Calculated properties

Crystal  Functional  Remark  Activation barrier from the adsorbed reactant [eV]
the reaction CHC* → CH* + C* on Ir(111)  r²SCAN+rVV10//rev-vdW-DF2  the same calculation in rev-vdW-DF2 missed its lab check  0.73